r2SCAN meta-GGA run on HfZrTiNi3PdAs4 [Pm] finished: Zr quadrupolar coupling magnitude = 18.0 MHz, highest ν_NQR(Zr) = 5.35 MHz, titanium electric field gradient (V_zz) = 3.12 ×10²¹ V/m², η_Q(Ti) = 0.90, Ti quadrupolar coupling magnitude = 18.6 MHz, highest ν_NQR(Ti) = 3.65 MHz